Task: estimate the DFT (LDA) result for cubic PtRu3 (Pm-3m, no. 221) (lattice fixed to that of Fe3Pt).
Answer: average DOS within approximately ±0.2 eV of the Fermi level 0.689 states/eV per atom and mean magnitude of the group velocity on the Fermi surface 8.456 10⁵ m/s

Q: What does SevenNet-l3i5 (machine-learned potential) give for cubic ordered RuGe0.5Si0.5 (Fm-3m, no. 225)?
A: The lowest zone-centre optic mode frequency (negative when imaginary) is 149.2 1/cm.

Q: What does DFT (PBE) give for TiTaO4 (Pmn21) (-1% biaxial strain in the (100) plane)?
A: The total magnetic moment per atom is 0.10 μ_B/atom.

Task: estimate the DFT (PBE) result for trigonal InS3Zr2 (P-3m1, no. 164).
Answer: theoretical density 4.916 g/cm³, average nearest-neighbor distance 2.728 Å, a 3.679 Å and average distance from the S site to its first coordination shell 2.592 Å

Q: What does DFT (PBE) give for monoclinic CHf2N2Zr (C2, no. 5) (+2.4% (001) biaxial strain)?
A: The average DOS within approximately ±0.4 eV of the Fermi level is 0.279 states/eV per atom and the average in-plane stress (σxx + σyy)/2 (tensile > 0) is 11.32 GPa.

Task: estimate the DFT (PBEsol) result for orthorhombic F2INaO2 (Cmcm, no. 63).
Answer: calculated band-gap energy 4.17 eV

Q: What does DFT (PBEsol) give for monoclinic AlC2SiTi4 (Pm, no. 6) (P = 15 GPa)?
A: The a is 4.606 Å, the unit-cell edge length b is 2.931 Å, the lattice parameter c is 7.207 Å, the theoretical density is 4.655 g/cm³, the average nearest-neighbor distance is 2.117 Å and the distance from carbon to the closest atom in its first coordination shell is 2.005 Å.

Task: estimate the DFT (r2SCAN) result for monoclinic ordered Ta0.5Nb0.5VO5 (Pm, no. 6) (+2.4% (100) biaxial strain).
Answer: average electronic part of the relative permittivity 5.226 and mean long-wavelength refractive index 2.286